Simulation summary

| Compound | Space group | System | Theory | Result |
|---|---|---|---|---|
| Pd3Sn | Pmmn | keeping the Cu3Sn lattice | DFT (LDA) | mean density of states in a window of roughly ±0.2 eV centred on EF 0.333 states/eV per atom |
| Mg3Cu2 | P-3m1 | - | hybrid DFT (HSE06) | mean density of states in a window of roughly ±0.2 eV centred on EF 0.417 states/eV per atom |
| TaSi | I41/amd | keeping the TaAl lattice | optB88-vdW | mean density of states in a window of roughly ±0.2 eV centred on EF 0.754 states/eV per atom; average electron speed at the Fermi level 4.348 10⁵ m/s |
| epsilon-Au3In | - | under an applied pressure of 9 GPa | DFT (r2SCAN) | mean density of states in a window of roughly ±0.2 eV centred on EF 0.279 states/eV per atom |
| NbZn | P21/m | keeping the MoZn lattice | DFT (r2SCAN) | mean density of states in a window of roughly ±0.2 eV centred on EF 0.582 states/eV per atom; unscreened plasma energy averaged over polarisation directions 4.626 eV; direction-averaged resistivity scaling figure of merit (ρ0λ) 11.49 10⁻¹⁶ Ω m² |
| L12 TiPt3 | Pm-3m | +1% uniaxial strain along [111] | WC | mean density of states in a window of roughly ±0.2 eV centred on EF 0.438 states/eV per atom; average electron speed at the Fermi level 2.495 10⁵ m/s |
| MnGa2Al6 | P-62m | - | AM05 | mean density of states in a window of roughly ±0.2 eV centred on EF 0.344 states/eV per atom |
| La2GaAl2Ge | P-6m2 | under biaxial strain of -0.5% in the (0001) plane | rev-vdW-DF2 | mean density of states in a window of roughly ±0.2 eV centred on EF 0.408 states/eV per atom; energy difference ΔE with respect to the unstrained lattice 0.635 meV per atom; direction-averaged in-plane stress σip (positive for tension) -0.822 GPa |